{"compound": "CsYCdSe3", "space_group": "Cmcm, No. 63", "method": "r²SCAN", "net magnetization [μ_B/atom]": 0.0}
{"compound": "Ti6Ga2C", "space_group": "P4/mmm", "method": "r²SCAN", "shear modulus μ [GPa]": 81, "Young modulus [GPa]": 204}
{"compound": "Cd3IrO6", "space_group": "R-3, No. 148", "method": "r²SCAN", "formation energy from the elements [eV atom⁻¹]": -1.0}
{"compound": "tetragonal CaWO4", "method": "r²SCAN+rVV10", "net magnetization [μ_B/atom]": 0.0}
{"compound": "Ag11CuAl12Se12S12", "space_group": "P1", "method": "HSEsol", "net magnetization [μ_B/atom]": 0.0}
{"compound": "TiGeO4", "space_group": "F-43m, No. 216", "method": "r²SCAN", "bulk modulus K [GPa]": 108}
{"compound": "BaGaBi2 (105) surface", "space_group": "I4/mmm, No. 139", "method": "r²SCAN+rVV10", "surface energy γ [J m-2]": 0.5}
{"compound": "Ho2CdSb4", "space_group": "P-4m2, No. 115", "method": "r²SCAN+rVV10", "bulk modulus K [GPa]": 63}
{"compound": "CuBeGaSe3", "space_group": "C2221", "method": "HSE06+D3", "atomic volume [Å³ per atom]": 19}
{"compound": "NaSrSb", "space_group": "Pnma, No. 62", "method": "HSE06", "calculated min. direct gap [eV]": 1.75, "calculated E_g^SOC [eV]": 1.55}
{"compound": "AgHg2BS4", "space_group": "I-4", "system": "(110) surface", "method": "r²SCAN+rVV10", "surface energy γ [J m-2]": 0.6}
{"compound": "La3AlSn3", "space_group": "Cmcm, No. 63", "method": "r²SCAN", "formation energy from the elements [eV atom⁻¹]": -0.7}
{"compound": "NiSe", "space_group": "R-3m, No. 166", "method": "r²SCAN+rVV10", "net magnetization [μ_B/atom]": 0.0}
{"compound": "monoclinic MgWO4", "method": "r²SCAN+U (on a learned potential's structures, which DFT didn't relax again where its forces were small, with any size correction from that potential's own relaxations)", "3D O vacancy migration barrier [eV]": 2.37}
{"compound": "Gd6WO12", "space_group": "R-3", "method": "r²SCAN+rVV10", "bulk modulus K [GPa]": 155}
{"compound": "HfSe5", "space_group": "Cmcm, No. 63", "system": "neutral Se-site vacancy, selenium chemical potential at its upper limit", "method": "r²SCAN+rVV10", "formation enthalpy [eV]": 1.2}